| crystal | space group | theory | result |
|---|---|---|---|
| ordered MgCrPBr$_{0.25}$Cl$_{0.75}$ | Imm2, no. 44 | PBEsol | theoretical density 2.809 g/cc; mean distance to the closest neighbouring atom 2.410 angstrom; lattice parameter along the a axis 7.500 angstrom; unit-cell parameter b 8.814 angstrom; unit cell dimension c 11.00 angstrom; mean nearest-neighbour (NN) distance of bromine for a coordination number of 4 2.641 angstrom |
| Pr2Co2I | P63/mmc | PBE | theoretical density 7.121 g/cc; mean distance to the closest neighbouring atom 2.800 angstrom; lattice parameter along the a axis 4.024 angstrom; unit cell dimension c 17.52 angstrom; mean nearest-neighbour (NN) distance of cobalt for a coordination number of 3 2.323 angstrom |
| Mg$_{2}$CdZnS$_{3}$O | Pm, no. 6 | PBEsol | theoretical density 3.598 g/cc; mean distance to the closest neighbouring atom 2.178 angstrom; lattice parameter along the a axis 6.200 angstrom; unit-cell parameter b 3.838 angstrom; unit cell dimension c 6.567 angstrom; angle between the a and c axes of the conventional cell 90.34 deg |
| ordered BaSi$_{1.5}$Ge$_{0.5}$ | Imm2, no. 44 | PBEsol | theoretical density 4.701 g/cc; mean distance to the closest neighbouring atom 2.685 angstrom; lattice parameter along the a axis 4.558 angstrom; unit-cell parameter b 4.707 angstrom; unit cell dimension c 14.21 angstrom; mean nearest-neighbour (NN) distance of germanium for a coordination number of 3 2.568 angstrom |
| Ga$_{2}$Al$_{2}$PN$_{3}$ | I$\bar{4}$2m, no. 121 | LDA | theoretical density 4.380 g/cc; mean distance to the closest neighbouring atom 1.981 angstrom; lattice parameter along the a axis 4.679 angstrom; unit cell dimension c 18.45 angstrom; mean nearest-neighbour (NN) distance of phosphorus for a coordination number of 4 2.218 angstrom; mean nearest-neighbour (NN) distance of nitrogen for a coordination number of 4 1.961 angstrom |
| intermetallic AgPtAu | C2/c, no. 15 | r2SCAN | theoretical density 16.69 g/cc; mean distance to the closest neighbouring atom 2.814 angstrom; lattice parameter along the a axis 4.987 angstrom; unit-cell parameter b 8.628 angstrom; unit cell dimension c 4.941 angstrom; angle between the a and c axes of the conventional cell 110.6 deg |
| palladium ruthenium platinum silicide Pd$_{3}$Ru$_{2}$PtSi$_{3}$ | Amm2, no. 38 | PBEsol | theoretical density 10.57 g/cc; mean distance to the closest neighbouring atom 2.411 angstrom; lattice parameter along the a axis 3.686 angstrom; unit-cell parameter b 10.74 angstrom; unit cell dimension c 6.352 angstrom; mean nearest-neighbour (NN) distance of ruthenium for a coordination number of 4 2.390 angstrom |
| indium scandium nitride In$_{2}$Sc$_{5}$N$_{7}$ | C2/m, no. 12 | PBEsol | theoretical density 5.686 g/cc; mean distance to the closest neighbouring atom 2.216 angstrom; lattice parameter along the a axis 10.53 angstrom; unit-cell parameter b 3.207 angstrom; unit cell dimension c 9.604 angstrom; angle between the a and c axes of the conventional cell 95.68 deg |
| ordered Al$_{0.25}$In$_{0.75}$P$_{0.5}$As$_{0.25}$Sb$_{0.25}$ | Pm, no. 6 | r2SCAN | theoretical density 4.813 g/cc; mean distance to the closest neighbouring atom 2.539 angstrom; lattice parameter along the a axis 7.340 angstrom; unit-cell parameter b 4.238 angstrom; unit cell dimension c 7.403 angstrom; angle between the a and c axes of the conventional cell 109.3 deg |
| In4As3Sb | I-42m | PBEsol | theoretical density 5.619 g/cc; mean distance to the closest neighbouring atom 2.661 angstrom; lattice parameter along the a axis 6.202 angstrom; unit cell dimension c 12.38 angstrom; mean nearest-neighbour (NN) distance of arsenic for a coordination number of 4 2.650 angstrom |
| Ga4P3N | P-43m | PBE | theoretical density 4.377 g/cc; mean distance to the closest neighbouring atom 2.185 angstrom; lattice parameter along the a axis 5.270 angstrom; mean nearest-neighbour (NN) distance of phosphorus for a coordination number of 4 2.356 angstrom; mean nearest-neighbour (NN) distance of nitrogen for a coordination number of 4 2.083 angstrom |
| ordered Al$_{0.25}$In$_{0.5}$Ga$_{0.25}$N | P$\bar{4}$2m, no. 111 | PBEsol | theoretical density 6.087 g/cc; mean distance to the closest neighbouring atom 1.980 angstrom; lattice parameter along the a axis 4.687 angstrom; unit cell dimension c 4.748 angstrom; mean nearest-neighbour (NN) distance of indium for a coordination number of 4 2.140 angstrom; mean nearest-neighbour (NN) distance of gallium for a coordination number of 4 1.976 angstrom |